Calculated properties

* isolated Co adatom on Cu(111) with 25% Ti in the top layer: r2SCAN+rVV10 (remark: the adatom is metastable, as it's lower once it enters or rearranges the surface; functionals disagree on its spin; the added element's arrangement is assumed) adatom–surface-atom exchange energy -0.907 eV